freestanding (101)-oriented tetragonal ZrO2 (P42/nmc) thin film with a thickness of 5 cation layers, top and bottom surfaces each with 3 NH3 added per 45 Å², Miller indices of the 3.6 × 3.6 × 5.2 Å cell by r2SCAN+rVV10 (remark: not checked against measurements; it may have no barrier to the lower form; only metastable) => surface stress σs parallel to the 7.19 Å side of the cell (+ tensile, − compressive) 0.08 N/m, τ⊥ (surface stress normal to the 7.19 Å cell edge, tension positive) -1.39 N/m, magnitude of the surface shear stress along the 7.19 Å cell edge 0.87 N/m